Simulation summary

We ran HSE06 on Sr2Mn3(HPO4)2(PO4)2(10-1) (P2_1/c, monoclinic) (outermost layer O, subsurface O and Sr, from the bulk band edges) and found that its E_vac − E_CBM is 2.04 eV.